formula	space group	measured	functional	result
Mn$_{2}$NiCa$_{6}$LiO$_{12}$	#155	-	r2SCAN meta-GGA	mass per unit volume 4.05 g/cm3; cohesive energy of the solid 5.34 eV atom⁻¹
FeNi2	Cmcm	FeNi2 (awaruite, Pm-3m): density = 8.1 g/cm³ (natural mineral, specific gravity, minor Co, S and SiO2)	r2SCAN meta-GGA	mass per unit volume 8.72 g/cm3; energy relative to competing phases 55 meV per atom; cohesive energy of the solid 4.72 eV atom⁻¹; density of states at the Fermi energy 0.53 per eV per atom